With r²SCAN, we obtain for osmium digermanide [C2/m] a shear modulus of 120 GPa and a Young's modulus E of 294 GPa.
With HSE, we obtain for ZnIn2Te4 [I-4] a theoretical lowest direct bandgap of 1.73 eV. When ZnIn2Te4 (I-4) is measured, the smallest direct gap is 1.87 eV (reflectivity).